Computed values

Within optB88-vdW, Ga substituting for Sn (Ga(Sn)) (site 3 of 3) in SrSn5Te6 (C2/m) (1 out of 15) (remark: doubtful: it includes the strain energy of another functional's geometry) is found to have a substitutional energy of 0.2 eV. As substituting for Ge (As(Ge)) in Ni5SnGe (P4/mmm) (1 out of 4) was studied in r²SCAN, where its substitutional energy equals -0.4 eV. Within r2SCAN+D3(BJ), Ge substituting for Sn (Ge(Sn)) in HfSnPtS6 (P3m1) (1 out of 4) is found to have a substitutional energy of 0.8 eV. Ti substituting for Mo (Ti(Mo)) (site 3 of 4) in Nb3Mo13 (Pm-3m) (1 out of 26) was studied in r²SCAN (remark: doubtful), where its substitutional energy equals -0.4 eV. Al substituting for Ni (Al(Ni)) in YNi3Cu2 (P6/mmm) (1 out of 18) was studied in GGA-PBEsol, where its substitutional energy equals -0.9 eV. Hg substituting for Zn (Hg(Zn)) (site 2 of 3) in Sr2Zn4In3Ge (C222) (1 out of 12) was studied in r²SCAN, where its substitutional energy equals 0.0 eV. Ge substituting for Si (Ge(Si)) in CaAlSi (I41md) (1 out of 10) was studied in GGA-PBEsol, where its substitutional energy equals -0.2 eV. Rh substituting for Sr (Rh(Sr)) in tetragonal SrCuO2 (1 out of 8) was studied in DFT-LDA (remark: doubtful: it includes the strain energy of another functional's geometry), where its substitutional energy equals 6.5 eV. Mn substituting for Hf (Mn(Hf)) in Hf2Ni3Cu4 (C2/m) (1 out of 8) was studied in r²SCAN, where its substitutional energy equals 1.3 eV. Br substituting for Cl (Br(Cl)) (site 1 of 2) in Bi2STeCl2 (P3m1) (1 out of 8) was studied in SevenNet-l3i5+D3(BJ) (machine-learned potential), where its substitutional energy equals 0.2 eV. I substituting for Te (I(Te)) in TlSe-type InTe (1 out of 16) was studied in HSE (remark: doubtful), where its substitutional energy equals 0.5 eV. Within HSE, Se substituting for Sb in InGaAsSb (P2221) (1 in 8) (remark: doubtful: it includes the strain energy of another functional's geometry) is found to have a substitutional energy of -0.2 eV.